formula; space group; system; lab value; functional; surface energy [J/m²]
hcp Cd; -; (101̄0) face, 7.6 Å thick film; Cd (phase not stated): mean surface energy 0.67 J/m² (573 K); DFT (PBEsol); 0.5
Si2CGe; P3m1; (11-20) surface, 6.8 Å film; -; WC; 0.5